Calculated properties

* monoclinic SnZnO2 (C2/m, no. 12): rev-vdW-DF2 formation energy -1.28 eV/atom
* trigonal NiAuPd2In2 (P3m1, no. 156): rSCAN (remark: doubtful: it includes the strain energy of another functional's geometry) formation energy -0.35 eV/atom
* trigonal ZnCdSe2 (P3m1, no. 156): PBE+SOC hole mass (harmonic mean over directions) 0.226 m_e
* rhombohedral YNi3B4O12 (R32, no. 155): PBE+U magnetic moment 0.15 μB/atom
* TiNbMo2 (C2/m), +3% shear strain between [001] and [010]: GGA-PBEsol density of states within about 0.2 eV of the Fermi level 1.079 states/eV per atom, mean Fermi velocity 4.668 10⁵ m/s, energy relative to the unstrained cell 3.471 meV/atom, shear stress 2.301 GPa
* monoclinic Ga2S3 (Cc, no. 9): HSE06@PBE calculated smallest direct gap 2.945 eV [experiment: band gap 3.2 eV]
* cubic ZrGe (Fm-3m, no. 225): SevenNet-0 (machine-learned potential) longitudinal speed of sound in a polycrystal 4.743 km/s, transverse speed of sound in a polycrystal 2.129 km/s, elastic Debye temperature 259.7 K
* SnGe2SiO8 (C2/m), -1% uniaxial strain along [001]: rigid-ion Morse (force field) energy relative to the unstrained cell 0.940 meV/atom, uniaxial stress, positive in tension -3.115 GPa
* Sc3In2N5 (I4/mmm): r²SCAN calculated smallest direct gap 0.983 eV
* monoclinic GeSi3C6 (Cm, no. 8), -2.4% isotropic strain within the (010) plane: r²SCAN density of states within about 0.2 eV of the Fermi level 0.061 states/eV per atom, mean in-plane stress, positive in tension -13.48 GPa
* trigonal Ga3Al5N8 (P3m1, no. 156), ordered P3m1 structure with 25% unlike-atom pairs: GGA-PBE (remark: doubtful: it includes the strain energy of another functional's geometry) formation energy -1.17 eV/atom
* tetragonal CoNi2Ge6 (I4/mmm, no. 139): GGA-PBE elastic constant C33 148.3 GPa, elastic constant C44 35.64 GPa, Poisson's ratio (Hill average) 0.353, longitudinal speed of sound in a polycrystal 4.618 km/s, transverse speed of sound in a polycrystal 2.202 km/s, elastic Debye temperature 293.1 K
* Ge7Sn (P3m1), +3% biaxial strain in the (0001) plane, other dimensions held: GFN1-xTB (tight binding) energy relative to the unstrained cell 19.20 meV/atom, mean in-plane stress, positive in tension 3.764 GPa
* rhombohedral Ga2O3 (R-3, no. 148), cell parameters taken from Al2O3: GGA-PBE bulk modulus 288 GPa [experiment: unstrained Ga2O3 (β, C2/m): bulk modulus 202 GPa]
* hexagonal ZrWC2 (P-6m2, no. 187), +2% isotropic strain within the (0001) plane: PET-OMat-S (machine-learned potential) energy relative to the unstrained cell 16.76 meV/atom, mean in-plane stress, positive in tension 11.01 GPa
* orthorhombic Mg2HgSe2S (Cmc2_1, no. 36): PET-OMAD-S (machine-learned potential) lowest optical phonon at the zone centre (negative if imaginary) 25.82 cm⁻¹